Computed values

Formula	Case	Functional	Remark	Result
HfO2 on SiO2/Si(001)	O vacancy (charge +2; 0.5 Å into the amorphous SiO2 from the SiO2/HfO2 interface nearest the channel's upper face; nearest its centre are O at 1.5 Å, Si at 1.9 Å and O at 1.9 Å) in a stack	PBEsol on HSE06 geometries	atoms' shifts narrowly missed their lab check; one small model of the interface; includes a wider rearrangement of the stack; the defect has rebonded away from its first site	defect-induced O 1s core-level binding-energy shift without final-state effects, for an individual atom 2.6 Å from the defect centre 0.43 eV; defect-induced Si 2p core-level binding-energy shift without final-state effects, for an individual atom 2.9 Å from the defect centre 0.67 eV; defect-induced Hf 4f core-level binding-energy shift without final-state effects, for an individual atom 2.9 Å from the defect centre 0.76 eV; initial-state O 1s BE shift due to the defect for the atom with the lower of 2 distinct values 2.9 Å from its center 0.18 eV; initial-state O 1s core-level shift (CLS) in binding energy due to the defect for a single atom at 2.9 Å from its centre (higher in value of 2 inequivalent sites there) 0.27 eV; defect-induced O 1s core-level binding-energy shift without final-state effects, for an individual atom 3.2 Å from the defect centre 0.15 eV
ZrO2 on Al2O3 (both amorphous)	O vacancy (charge +2; 1.9 Å into the amorphous ZrO2 from the interface; nearest its centre are O at 0.8 Å, Zr at 2.1 Å and Zr at 2.2 Å) in a stack	PBEsol on HSE06 geometries	atoms' shifts narrowly missed their lab check; one small model of the interface; includes a wider rearrangement of the stack; atoms move off their sites; the defect has rebonded away from its first site	defect-induced O 1s core-level binding-energy shift without final-state effects, for an individual atom 3.5 Å from the defect centre 0.36 eV; defect-induced O 1s core-level binding-energy shift without final-state effects, for an individual atom 3.6 Å from the defect centre 0.18 eV; defect-induced Zr 3d core-level binding-energy shift without final-state effects, for an individual atom 3.6 Å from the defect centre 0.44 eV; defect-induced Al 2p core-level binding-energy shift without final-state effects, for an individual atom 3.6 Å from the defect centre 0.25 eV; defect-induced Zr 3d core-level binding-energy shift without final-state effects, for an individual atom 3.7 Å from the defect centre 0.20 eV
Al2O3 on GaN(0001)	interstitial H (charge +1; 2.6 Å into the amorphous Al2O3 from the interface at the Ga face (0001) of GaN; nearest its centre are H at 0.0 Å, O at 1.0 Å and Al at 2.3 Å) in a stack	PBEsol on HSE06 geometries	atoms' shifts narrowly missed their lab check; one small model of the interface; the glass has partly ordered	defect-induced O 1s core-level binding-energy shift without final-state effects, for an individual atom 1.0 Å from the defect centre 2.16 eV; defect-induced Al 2p core-level binding-energy shift without final-state effects, for an individual atom 2.3 Å from the defect centre 0.87 eV; defect-induced Al 2p core-level binding-energy shift without final-state effects, for an individual atom 2.4 Å from the defect centre 0.70 eV; initial-state O 1s BE shift due to the defect for the atom with the lower of 2 distinct values 2.4 Å from its center 0.46 eV; initial-state O 1s core-level shift (CLS) in binding energy due to the defect for a single atom at 2.4 Å from its centre (higher in value of 2 inequivalent sites there) 0.53 eV; defect-induced O 1s core-level binding-energy shift without final-state effects, for an individual atom 2.5 Å from the defect centre 0.34 eV
W(110)/a-SiO2/W(110) stack with 1.8 extra O atoms per nm²	Al on Si's site (3.0 Å into the amorphous SiO2 from the electrode's outer plane; nearest its centre are Al at 0.0 Å, O at 1.7 Å and O at 1.7 Å) in a stack	PBEsol on r2SCAN geometries	atoms' shifts narrowly missed their lab check; one small model of the interface; the stack has a lower, rebuilt form; includes a wider rearrangement of the stack	initial-state O 1s BE shift due to the defect for the atom with the lower of 2 distinct values 1.7 Å from its center -1.26 eV; initial-state O 1s core-level shift (CLS) in binding energy due to the defect for a single atom at 1.7 Å from its centre (higher in value of 2 inequivalent sites there) -1.01 eV; initial-state O 1s BE shift due to the defect for the atom with the lower of 2 distinct values 1.8 Å from its center -1.25 eV; initial-state O 1s core-level shift (CLS) in binding energy due to the defect for a single atom at 1.8 Å from its centre (higher in value of 2 inequivalent sites there) 0.61 eV; defect-induced Si 2p core-level binding-energy shift without final-state effects, for an individual atom 2.9 Å from the defect centre -0.70 eV; defect-induced O 1s core-level binding-energy shift without final-state effects, for an individual atom 3.1 Å from the defect centre 0.23 eV
Al2O3 on Al0.25Ga0.75N(0001)	O vacancy (charge 0; 1.7 Å into the amorphous Al2O3 from the interface at the N face (000-1) of Al0.25Ga0.75N; nearest its centre are H at 0.4 Å, Al at 1.9 Å and Al at 2.0 Å) in a stack	PBEsol on HSE06 geometries	atoms' shifts narrowly missed their lab check; one small model of the interface; the glass has partly ordered; atoms move off their sites; a bond of the stack has broken	defect-induced O 1s core-level binding-energy shift without final-state effects, for an individual atom 3.3 Å from the defect centre 0.20 eV; defect-induced Al 2p core-level binding-energy shift without final-state effects, for an individual atom 3.5 Å from the defect centre 0.33 eV; defect-induced N 1s core-level binding-energy shift without final-state effects, for an individual atom 3.5 Å from the defect centre -1.53 eV
Al2O3/As-terminated In0.5Ga0.5As(001)	As dangling bond (backed by one As, one Ga and one In) with added F (charge -1; spin moment 1 μB; 0.2 Å into the In0.5Ga0.5As from the interface; nearest its centre are F at 1.4 Å, As at 1.4 Å and Al at 2.8 Å) in a stack	PBEsol on HSE06 geometries	atoms' shifts narrowly missed their lab check; one small model of the interface; the alloy is an ordered stand-in; the passivant doesn't stay bonded at the defect; the defect has rebonded away from its first site	defect-induced O 1s core-level binding-energy shift without final-state effects, for an individual atom 3.4 Å from the defect centre -0.31 eV; initial-state Al 2p BE shift due to the defect for the atom with the lower of 2 distinct values 3.4 Å from its center -0.59 eV; initial-state Al 2p core-level shift (CLS) in binding energy due to the defect for a single atom at 3.4 Å from its centre (higher in value of 2 inequivalent sites there) -0.24 eV; defect-induced Ga 2p core-level binding-energy shift without final-state effects, for an individual atom 3.5 Å from the defect centre -0.16 eV; defect-induced As 3d core-level binding-energy shift without final-state effects, for an individual atom 3.6 Å from the defect centre -0.18 eV; mean initial-state O 1s core-level shift (CLS) in binding energy due to the defect for 2 atoms at 3.9 Å from its centre -0.69 eV
o-Hf0.5Zr0.5O2(100)/a-SiO2 heterostructure	O vacancy (charge +2; 1.9 Å into the amorphous SiO2 from the interface; nearest its centre are O at 1.1 Å, Si at 1.7 Å and O at 2.3 Å) in a stack	PBEsol on HSE06 geometries	atoms' shifts narrowly missed their lab check; one small model of the interface; the alloy is an ordered stand-in; includes a wider rearrangement of the stack; atoms move off their sites; the defect has rebonded away from its first site	defect-induced O 1s core-level binding-energy shift without final-state effects, for an individual atom 1.1 Å from the defect centre -0.93 eV; defect-induced Si 2p core-level binding-energy shift without final-state effects, for an individual atom 1.7 Å from the defect centre -0.28 eV; defect-induced O 1s core-level binding-energy shift without final-state effects, for an individual atom 2.3 Å from the defect centre -0.39 eV; initial-state O 1s BE shift due to the defect for the atom with the lower of 2 distinct values 2.6 Å from its center 0.29 eV; initial-state O 1s core-level shift (CLS) in binding energy due to the defect for a single atom at 2.6 Å from its centre (higher in value of 2 inequivalent sites there) 0.44 eV; defect-induced Si 2p core-level binding-energy shift without final-state effects, for an individual atom 2.6 Å from the defect centre 0.08 eV
SiO2 on Si0.75Ge0.25(110) biaxially strained to the Si lattice constant	Si dangling bond (backed by three O) with P in place of the Si (charge 0; 4.3 Å into the amorphous SiO2 from the interface; nearest its centre are P at 0.0 Å, O at 1.6 Å and O at 1.6 Å) in a stack	PBEsol on HSE06 geometries	atoms' shifts narrowly missed their lab check; one small model of the interface	mean initial-state O 1s core-level shift (CLS) in binding energy due to the defect for 3 atoms at 1.6 Å from its centre 0.26 eV; defect-induced Si 2p core-level binding-energy shift without final-state effects, for an individual atom 2.9 Å from the defect centre 0.10 eV; mean initial-state Si 2p core-level shift (CLS) in binding energy due to the defect for 2 atoms at 3.1 Å from its centre 0.10 eV; defect-induced O 1s core-level binding-energy shift without final-state effects, for an individual atom 3.2 Å from the defect centre 0.01 eV; defect-induced O 1s core-level binding-energy shift without final-state effects, for an individual atom 3.5 Å from the defect centre 0.07 eV; mean initial-state O 1s core-level shift (CLS) in binding energy due to the defect for 2 atoms at 3.7 Å from its centre -0.03 eV
SiO2 on polar 4H-SiC surfaces	Si dangling bond (backed by three C) with added SH (charge +1; spin moment 1 μB; 0.7 Å into the amorphous SiO2 from the interface at the Si face (0001) of 4H-SiC; nearest its centre are S at 0.8 Å, H at 1.3 Å and Si at 1.7 Å) in a stack	PBEsol on HSE06 geometries	atoms' shifts narrowly missed their lab check; one small model of the interface	defect-induced O 1s core-level binding-energy shift without final-state effects, for an individual atom 2.9 Å from the defect centre 0.62 eV; defect-induced Si 2p core-level binding-energy shift without final-state effects, for an individual atom 2.9 Å from the defect centre 0.55 eV; initial-state Si 2p BE shift due to the defect for the atom with the lower of 2 distinct values 3.0 Å from its center 0.55 eV; initial-state Si 2p core-level shift (CLS) in binding energy due to the defect for a single atom at 3.0 Å from its centre (higher in value of 2 inequivalent sites there) 0.71 eV; defect-induced C 1s core-level binding-energy shift without final-state effects, for an individual atom 3.2 Å from the defect centre 0.75 eV; defect-induced O 1s core-level binding-energy shift without final-state effects, for an individual atom 3.2 Å from the defect centre 0.58 eV
Al2O3 on InGaZn4O7 (both amorphous)	O vacancy (charge 0; 1.4 Å into the amorphous InGaZn4O7 from the interface; nearest its centre are Zn at 1.7 Å, Zn at 1.8 Å and In at 2.2 Å) in a stack	PBEsol on HSE06 geometries	atoms' shifts narrowly missed their lab check; one small model of the interface	defect-induced initial-state O 1s binding-energy shift for one atom 3.4 Å from the defect center (3rd highest value among 3 site types at that distance) -0.22 eV; initial-state O 1s core-electron binding energy shift (ΔCEBE) induced by the defect on one atom lying 3.4 Å from its centre, the 2nd of 3 classes at that radius from highest to lowest value -0.11 eV; initial-state ΔBE(O 1s) due to the defect (single atom, highest ΔBE of 3 site types 3.4 Å from defect center) 0.09 eV; defect-induced Zn 2p core-level binding-energy shift without final-state effects, for an individual atom 3.5 Å from the defect centre 0.04 eV; defect-induced O 1s core-level binding-energy shift without final-state effects, for an individual atom 3.5 Å from the defect centre 0.19 eV
monoclinic HfO2(010) film contacted on both sides by Mo(110)	Al on Mo's site (in the electrode's outer plane; nearest its centre are Al at 0.0 Å, O at 1.9 Å and Mo at 2.7 Å) in a stack	PBEsol on r2SCAN geometries	atoms' shifts narrowly missed their lab check; one small model of the interface	defect-induced O 1s core-level binding-energy shift without final-state effects, for an individual atom 4.2 Å from the defect centre 0.14 eV
HfO2 on InGaZnO4 (both amorphous)	interstitial H (charge +1; 6.8 Å into the amorphous InGaZnO4 from the interface; nearest its centre are H at 0.0 Å, O at 1.0 Å and O at 2.1 Å) in a stack	PBEsol on HSE06 geometries	atoms' shifts narrowly missed their lab check; one small model of the interface	defect-induced O 1s core-level binding-energy shift without final-state effects, for an individual atom 3.5 Å from the defect centre 0.26 eV; defect-induced O 1s core-level binding-energy shift without final-state effects, for an individual atom 3.7 Å from the defect centre 0.18 eV; defect-induced O 1s core-level binding-energy shift without final-state effects, for an individual atom 3.9 Å from the defect centre 0.36 eV
Al2O3 on InGa3Zn2O8 (both amorphous)	interstitial H (charge +1; 0.9 Å into the amorphous InGa3Zn2O8 from the interface; nearest its centre are H at 0.0 Å, O at 1.0 Å and O at 1.9 Å) in a stack	PBEsol on HSE06 geometries	atoms' shifts narrowly missed their lab check; one small model of the interface	initial-state O 1s core-level shift (CLS) in binding energy due to the defect for a single atom at 3.2 Å from its centre (higher in value of 2 inequivalent sites there) 0.23 eV; defect-induced O 1s core-level binding-energy shift without final-state effects, for an individual atom 3.4 Å from the defect centre 0.23 eV; defect-induced O 1s core-level binding-energy shift without final-state effects, for an individual atom 3.5 Å from the defect centre 0.21 eV
Ru(0001)/a-SiO2/Ru(0001) stack with 1.1 extra O atoms per nm²	O vacancy (3.8 Å into the amorphous SiO2 from the electrode's outer plane; nearest its centre are Si at 1.2 Å, Si at 1.4 Å and O at 2.1 Å) in a stack	PBEsol on r2SCAN geometries	atoms' shifts narrowly missed their lab check; one small model of the interface	mean initial-state O 1s core-level shift (CLS) in binding energy due to the defect for 2 atoms at 2.6 Å from its centre -0.07 eV; defect-induced Si 2p core-level binding-energy shift without final-state effects, for an individual atom 3.5 Å from the defect centre -0.10 eV; defect-induced O 1s core-level binding-energy shift without final-state effects, for an individual atom 3.5 Å from the defect centre -0.10 eV; defect-induced Si 2p core-level binding-energy shift without final-state effects, for an individual atom 3.6 Å from the defect centre -0.08 eV; defect-induced Ru 3d core-level binding-energy shift without final-state effects, for an individual atom 3.8 Å from the defect centre 0.14 eV; initial-state O 1s BE shift due to the defect for the atom with the lower of 2 distinct values 3.9 Å from its center -0.10 eV
Al2O3 on SiO2 (both amorphous)	interstitial H (charge +1; 2.3 Å into the amorphous SiO2 from the interface; nearest its centre are H at 0.0 Å, O at 1.0 Å and O at 2.0 Å) in a stack	PBEsol on HSE06 geometries	atoms' shifts narrowly missed their lab check; one small model of the interface; includes a wider rearrangement of the stack	initial-state O 1s BE shift due to the defect for the atom with the lower of 2 distinct values 2.8 Å from its center 0.39 eV; initial-state O 1s core-level shift (CLS) in binding energy due to the defect for a single atom at 2.8 Å from its centre (higher in value of 2 inequivalent sites there) 0.57 eV; initial-state O 1s BE shift due to the defect for the atom with the lower of 2 distinct values 2.9 Å from its center 0.42 eV; initial-state O 1s core-level shift (CLS) in binding energy due to the defect for a single atom at 2.9 Å from its centre (higher in value of 2 inequivalent sites there) 0.70 eV; defect-induced Si 2p core-level binding-energy shift without final-state effects, for an individual atom 3.0 Å from the defect centre 0.81 eV; defect-induced O 1s core-level binding-energy shift without final-state effects, for an individual atom 3.2 Å from the defect centre 0.52 eV
a-Al2O3/(-201) β-Ga2O3 heterostructure	O vacancy (charge +2; 3.1 Å into the β-Ga2O3 from the interface; nearest its centre are O at 2.1 Å, Ga at 2.2 Å and Ga at 2.2 Å) in a stack	PBEsol on HSE06 geometries	atoms' shifts narrowly missed their lab check; one small model of the interface; the glass has partly ordered	defect-induced O 1s core-level binding-energy shift without final-state effects, for an individual atom 2.1 Å from the defect centre 0.87 eV; initial-state Ga 2p BE shift due to the defect for the atom with the lower of 2 distinct values 2.2 Å from its center 0.86 eV; initial-state Ga 2p core-level shift (CLS) in binding energy due to the defect for a single atom at 2.2 Å from its centre (higher in value of 2 inequivalent sites there) 0.97 eV; defect-induced O 1s core-level binding-energy shift without final-state effects, for an individual atom 2.8 Å from the defect centre 0.72 eV; initial-state O 1s binding-energy shift caused by the defect (one atom 2.9 Å from the defect's centre, the 5th highest in value of 5 sorts there) 0.42 eV; initial-state O 1s binding-energy shift caused by the defect (one atom 2.9 Å from the defect's centre, the 4th highest in value of 5 sorts there) 0.50 eV
TaN(001)–amorphous HfO2–TaN(001) junction with O added at an areal density of 4.8 nm⁻²	interstitial H (1.8 Å into the amorphous HfO2 from the electrode's outer plane; nearest its centre are H at 0.0 Å, Ta at 1.8 Å and Hf at 2.0 Å) in a stack	PBEsol on r2SCAN geometries	atoms' shifts narrowly missed their lab check; one small model of the interface; the stack has a lower, rebuilt form	defect-induced O 1s core-level binding-energy shift without final-state effects, for an individual atom 2.4 Å from the defect centre -0.13 eV; defect-induced O 1s core-level binding-energy shift without final-state effects, for an individual atom 2.6 Å from the defect centre 0.00 eV; defect-induced Ta 4f core-level binding-energy shift without final-state effects, for an individual atom 2.8 Å from the defect centre 0.06 eV; defect-induced N 1s core-level binding-energy shift without final-state effects, for an individual atom 2.8 Å from the defect centre -0.05 eV; defect-induced Hf 4f core-level binding-energy shift without final-state effects, for an individual atom 3.0 Å from the defect centre -0.11 eV; defect-induced Ta 4f core-level binding-energy shift without final-state effects, for an individual atom 3.4 Å from the defect centre -0.04 eV
monoclinic HfO2(010) between Pt(111) electrodes	F on O's site (2.4 Å into the monoclinic HfO2(010) from the electrode's outer plane; nearest its centre are F at 0.0 Å, Hf at 2.1 Å and Hf at 2.3 Å) in a stack	PBEsol on r2SCAN geometries	atoms' shifts narrowly missed their lab check; one small model of the interface	defect-induced O 1s core-level binding-energy shift without final-state effects, for an individual atom 2.9 Å from the defect centre 0.09 eV; defect-induced O 1s core-level binding-energy shift without final-state effects, for an individual atom 3.2 Å from the defect centre 0.05 eV; mean initial-state Pt 4f core-level shift (CLS) in binding energy due to the defect for 2 atoms at 3.2 Å from its centre 0.00 eV; defect-induced O 1s core-level binding-energy shift without final-state effects, for an individual atom 3.3 Å from the defect centre 0.08 eV; defect-induced Hf 4f core-level binding-energy shift without final-state effects, for an individual atom 3.3 Å from the defect centre 0.05 eV; defect-induced Hf 4f core-level binding-energy shift without final-state effects, for an individual atom 3.5 Å from the defect centre 0.08 eV
GaN with SiO2 films on its polar faces	Ga dangling bond (backed by three N) with Si in place of the Ga (charge +1; spin moment 1 μB; 0.8 Å into the GaN from the interface at the Ga face (0001) of GaN; nearest its centre are Si at 0.0 Å, N at 1.8 Å and N at 1.8 Å) in a stack	PBEsol on HSE06 geometries	atoms' shifts narrowly missed their lab check; one small model of the interface	defect-induced O 1s core-level binding-energy shift without final-state effects, for an individual atom 3.2 Å from the defect centre 0.68 eV; defect-induced Ga 2p core-level binding-energy shift without final-state effects, for an individual atom 3.3 Å from the defect centre 0.63 eV; defect-induced N 1s core-level binding-energy shift without final-state effects, for an individual atom 3.6 Å from the defect centre 0.48 eV
m-HfO2(001) on a-SiO2	Y on Hf's site (charge +1; 1.0 Å into the monoclinic HfO2 from the interface; nearest its centre are Y at 0.0 Å, O at 2.1 Å and O at 2.2 Å) in a stack	PBEsol on HSE06 geometries	atoms' shifts narrowly missed their lab check; one small model of the interface	defect-induced O 1s core-level binding-energy shift without final-state effects, for an individual atom 2.7 Å from the defect centre 0.21 eV; defect-induced Si 2p core-level binding-energy shift without final-state effects, for an individual atom 2.9 Å from the defect centre 0.22 eV; defect-induced O 1s core-level binding-energy shift without final-state effects, for an individual atom 3.1 Å from the defect centre 3.11 eV; defect-induced O 1s core-level binding-energy shift without final-state effects, for an individual atom 3.3 Å from the defect centre 0.53 eV; defect-induced Si 2p core-level binding-energy shift without final-state effects, for an individual atom 3.4 Å from the defect centre -0.15 eV; defect-induced O 1s core-level binding-energy shift without final-state effects, for an individual atom 3.6 Å from the defect centre 0.68 eV
HfO2 on In3GaZn2O8 (both amorphous)	O vacancy (charge +2; 0.1 Å into the amorphous HfO2 from the interface; nearest its centre are O at 1.0 Å, Hf at 2.2 Å and Hf at 2.3 Å) in a stack	PBEsol on HSE06 geometries	atoms' shifts narrowly missed their lab check; one small model of the interface; includes a wider rearrangement of the stack; atoms move off their sites	defect-induced O 1s core-level binding-energy shift without final-state effects, for an individual atom 3.5 Å from the defect centre 0.19 eV; defect-induced In 3d core-level binding-energy shift without final-state effects, for an individual atom 3.5 Å from the defect centre 0.23 eV; defect-induced O 1s core-level binding-energy shift without final-state effects, for an individual atom 3.6 Å from the defect centre 0.36 eV; defect-induced O 1s core-level binding-energy shift without final-state effects, for an individual atom 3.7 Å from the defect centre 0.19 eV